Calculated properties

With rev-vdW-DF2, we obtain for a two-dimensional (2D) nanosheet of Si3C5 (Cm) (1 layer) an average nearest-neighbor distance of 1.590 angstrom, a thickness d from the bottommost to the topmost atom of 3.201 angstrom, an a-axis lattice constant of 3.014 angstrom and a b-axis length of 5.196 angstrom.
Calculations on MgCdZn2O4 (Cm) with PBE+D3(BJ) yield a hole effective mass mh* harmonically averaged over directions of 0.575 m0.